Computed values

O vacancy near the interface of an amorphous HfO₂ layer on a WSe₂ monolayer, layer: amorphous HfO₂, distance from interface 2: 3.5 Å, bonded atoms: 4 Hf / HSE06+D3(BJ) (remark: one site in one model) / total spin magnetization in charge state +1: 1 Bohr magnetons / minimum Hf–Hf distance across the vacancy (q = +1): 3.13 Å / max. Hirshfeld spin per atom (Hf, q = +1): 0.39 Bohr magnetons
non-crystalline InGaZnO₄ formed by cooling at 3 kelvin per picosecond, 11 O atoms (those within 4 Å of the defect) at an O vacancy (charge +2; the missing O was bonded to 1 In and 2 Ga; nearest metals Ga at 2.2 Å, In at 2.5 Å, Ga at 2.7 Å, Ga at 3.2 Å and In at 3.7 Å) / DFT (r2SCAN) (remark: not checked against measurements; a learned potential made the glass; includes a lasting rearrangement of the glass; without the cell's charged background, about 0.2 eV higher per unit of positive charge) / mean initial-state O 1s core-level shift (CLS) in binding energy vs. the same atoms without the defect: 0.23 eV
alpha-quartz SiO2 [P3221], C on Si's site, charge +1, spin 1/2, about C1 symmetry, nucleus: C with 3 O at 1.27 to 1.28 Å, part of the defect, 2.48 Å from the atom with the most spin / r2SCAN on HSE06 geometries (remark: in a test radical the isotropic part was over 25% off the all-electron value) / isotropic ¹³C hyperfine coupling constant: 0.08 MHz / ¹³C anisotropic hyperfine parameter b (A∥ = a + 2b): 1.04 MHz
amorphous HfO2 on amorphous Al2O3, Al atom (bonded to 4 O at 1.72 to 2.02 Å; 1.8 Å from the defect's centre; 1.6 Å into the amorphous Al2O3 from the interface) at an O vacancy (charge 0; 1.9 Å into the amorphous Al2O3 from the interface) in a stack / HSE06 ΔSCF (remark: atoms' shifts narrowly missed their lab check; one small model of the interface; the frozen core made Al's shifts 12% off in test molecules) / Al 2p chemical shift relative to the same atom in the absence of the defect: -0.71 eV
phosphorus-doped penta-PdSe₂ monolayer, phosphorus on the selenium site, free-standing / dielectric-dependent range-separated hybrid r2SCAN / thermodynamically stable charge state with the Fermi level at mid-gap: 0.00 e / highest thermodynamically stable charge state: 1 e / lowest thermodynamically stable charge state: -1 e
c-Si, Feᵢ-Ge_Si associate, charge +1, spin 3/2, about Cs symmetry, nucleus: Si with 3 Si at 2.35 Å and 1 Ge at 2.39 Å, 4.62 Å from the atom with the most spin / r2SCAN on HSE06 geometries (remark: the isotropic part lacks core polarization) / A_iso(²⁹Si): -3.53 MHz / silicon-29 dipolar hyperfine coupling constant (A∥ − A_iso)/2: -0.47 MHz
CH₂CH adsorbed on CH₃C-precovered Ir(111) with 3.9 CH₃C per nm², periodic surface cell of 1.03 square nanometres / r2SCAN+rVV10//rev-vdW-DF2 (remark: the same calculation in rev-vdW-DF2 missed its lab check on clean surfaces; an adsorbed state may be short-lived) / ΔE_ads relative to the clean surface (positive = weaker adsorption): 0.25 eV
amorphous gallium zinc oxide with an atomic Ga:Zn ratio of 1:5, Zn atom (bonded to 4 O; 3.27 Å from the defect) at interstitial H (charge -1; as H on metal; nearest metals Zn at 1.7 Å, Zn at 1.8 Å, Zn at 2.6 Å, Zn at 3.3 Å and Zn at 3.3 Å) / DFT (r2SCAN) (remark: such values missed their lab check; a learned potential made the glass; usually not the lowest form at this charge; the sign means little, as η is near 1) / zinc-67 quadrupolar coupling C_Q: -25.8 MHz / η (EFG): 0.90
amorphous ZrO₂ network, one N2 molecule / r2SCAN on r2SCAN+rVV10 geometries (remark: not checked against measurements; a learned potential made the glass; for the intact gas, which may also react with the glass; in some cells one of the path's saddles is unconfirmed, so the barrier may be too low, or a lower path may be missing) / median of ETS − E_gas for permeation over 5 cells (TS: highest point of the easiest path through the glass, gas: free-gas reference state): 5.19 eV / median diffusion barrier over 5 cells (highest point on the lowest-barrier path through the glass, relative to the lowest-energy site): 3.58 eV
bare Ru(0001), ordered monolayer of the thiol C11H25NS (R-SH → RS* + ½ H2, R = 11-aminoundecyl), 5.29 molecules per nm², 1 per cell / optB88-vdW on rev-vdW-DF2 geometries (remark: not checked against measurements) / grafting energy per molecule from the vapour onto the ungrafted surface (favourable when negative): -3.33 eV
OH-covered monoclinic HfO₂(1̄11) (2.3 terminal OH nm⁻², 2.3 bridging OH nm⁻²), band of the bend of OH bonded to two Hf (the highest in wavenumber of 5 such; one mode per cell) at the reacting site after the step O-HfCl3* + H2O → O-HfCl2(OH)* + HCl (earlier: HfCl4 binds at O-H and loses Cl as HCl), slab model with a cell area of 1.3 nm² / rev-vdW-DF2 (remark: not checked against measurements; the product may have lower forms) / infrared intensity per cell for polarization perpendicular to the surface: 53 km/mol
ZnO (hexagonal, P63mc) with 2.78% Ta occupancy on the Zn site (1.2×10²¹ cm⁻³), neutral impurities periodically arranged on sites of 3m symmetry, undoped crystal's r2SCAN cell dimensions, no spin-orbit interaction / LAK on r2SCAN geometries (remark: not checked against measurements; its carriers are neither clearly free nor bound) / conduction electron group velocity as a fraction of the undoped band's at the filling level for one electron per dopant atom, corrected for folding by the dopant superlattice: 0.82 / spectral weight of the unfolded conduction band at the level corresponding to one electron per dopant: 65 % / Ta character of the conduction band at the Fermi level corresponding to one electron per dopant: 2.5 % / conduction-band character from the original atom on the dopant site before substitution, at the one-electron-per-dopant Fermi level: 1.2 %
gas-phase dissociative ionization e⁻ + HfMeF2 → HfMeF + F⁺ + 2 e⁻ / B2GP-PLYP-D3(BJ)//ωB97X-D3(BJ) (remark: not checked against measurements; the spin-orbit correction may lower a closed shell slightly too much) / thermochemical threshold at 0 K: 24.20 eV
loss of one H atom from adsorbed CH₃CH₂CH₃ to the Cu(111) surface, leaving CH₃CH₂CH₂* and H* / RPBE//rev-vdW-DF2 (remark: the reactant is unbound in this method, so this means little) / activation energy from the adsorbed reactant: 1.80 eV
an O vacancy in a stack of monoclinic HfO2(010) between TiN(001) electrodes with 3.7 more O per nm², 4.7 Å from the electrode's outer plane at interface 2, in the monoclinic HfO2, at a site bonded to 3 Hf, 9.4×10¹³ per cm² / DFT (r2SCAN) (remark: one site in one model; only metastable here; includes a wider rearrangement of the stack; not checked against measurements) / formation energy with the electron reservoir at the electrode Fermi level and O₂ molecules as the atomic reservoir: 6.32 eV / scavenging reaction energy, this site's O to an inner N site of the electrode with the N pushed interface-ward or into the interface, negative if favorable: 7.25 eV / reaction energy for O scavenging from this site by an existing N vacancy in the electrode (negative = exothermic): 1.98 eV / energy to move O from this site to the nearer interface (negative if favorable): 3.97 eV
cubic In₂O₃, Hᵢ-N_O associate, q = 0 / DFT (r2SCAN) / Bader charge of one In atom 3.3 Å from the defect center: 1.92 e / Bader charge of one O atom 3.3 Å from the defect center: -1.29 e / ⟨q_Bader⟩ over 2 O atoms at 3.4 Å from the defect centre: -1.29 e / ⟨q_Bader⟩ over 2 In atoms at 3.4 Å from the defect centre: 1.92 e / Bader charge of one O atom 4.2 Å from the defect center: -1.28 e
(0001) graphite surface, one impact of a neutral 14 eV Ar atom, θi = 60° from the normal, impact parameters b1 = 1.62 Å and b2 = 0.99 Å (both top-layer C), Ts = 0 K, at F_max on the projectile / RPBE on r2SCAN geometries (remark: not checked against measurements; one trajectory, not a mean) / PE vs. resting slab + distant projectile: 2.77 eV
reaction CH₂NH* → CH₂N* + H* on Ru/Si-terminated CsCl-type RuSi(110) / harmonic transition-state theory on rev-vdW-DF2 (remark: this method missed its lab check on barriers) / base-10 logarithm of the forward reaction rate constant in s⁻¹ at 200 °C: 6.1 / base-10 logarithm of the forward reaction rate constant in s⁻¹ at 300 °C: 7.4 / base-10 logarithm of the forward reaction rate constant in s⁻¹ at 400 °C: 8.3 / log₁₀(k_−1/s⁻¹), reverse step, per site with θ = 1 for each reacting adsorbate, T = 300 °C: 2.8 / log10 of the reactive sticking coefficient at 300 °C: -0.4
N dangling bond (backed by two Si) with added H near the interface of SiO2 on Si3N4, distance from interface 1 into the amorphous Si₃N₄: 0.4 Å / hybrid DFT (HSE06) (remark: one site in one model) / total spin magnetization in charge state 0: 0.00 Bohr magnetons
gas-phase dissociation SnH2(PMe3) → SnH2 + PMe3 / B2GP-PLYP-D3(BJ)//ωB97X-D3(BJ) (remark: not checked against measurements) / ΔE_diss(0 K): 1.27 eV
[MoF₂(OH)₂(H₂O)₂](aq) + HF(aq) = [MoF₃(OH)(H₂O)₂](aq) + H₂O / r2SCAN-D4/SMD//B3LYP-D4 with 12 explicit outer waters (remark: not checked against measurements, and ωB97M-V/SMD's mean absolute error on binding constants is 1.8 log units) / log10 equilibrium constant (25 °C): 2.5
TiC [Fm3̄m], (110) cleavage, cleavage across an interplanar gap of 1.53 Å, exposing Ti and C atoms on each side / DFT (r2SCAN) / unrelaxed separation energy at an opening displacement of 0.15 Å: 0.237 J/m² / unrelaxed separation energy at an opening displacement of 0.3 Å: 0.809 J/m² / unrelaxed separation energy at an opening displacement of 0.45 Å: 1.556 J/m² / unrelaxed separation energy at an opening displacement of 0.6 Å: 2.366 J/m² / unrelaxed separation energy at an opening displacement of 0.8 Å: 3.427 J/m² / unrelaxed separation energy at an opening displacement of 1.05 Å: 4.616 J/m²
elementary step cyclo[CCHCH(O)CHCHCH]* + O* -> cyclo[CCCH(O)CHCHCH]* + OH* on the Mo(321) surface / optB88-vdW//rev-vdW-DF2 (remark: the same calculation in rev-vdW-DF2 missed its lab check) / activation barrier with respect to the separately adsorbed reactants: 1.20 eV
NiSi [Pnma], free-standing 0.84 nm thick (001) film, 12 atomic layers, both faces Si-terminated and cut 0.59 Å above the next Ni layer, with 5.9 H atoms/nm² adsorbed in an ordered layer on the top face / RPBE on rescaled r2SCAN geometries / DOS(EF) normalised by the number of atoms in the conductor: 0.470 states/(eV atom)